Formula & Symmetry & Functional & Mean distance from the Ni site to its 10 nearest neighbours [Å] \\
\hline
Ba2Ni2Sn & C2/c & r2SCAN meta-GGA & 3.108 \\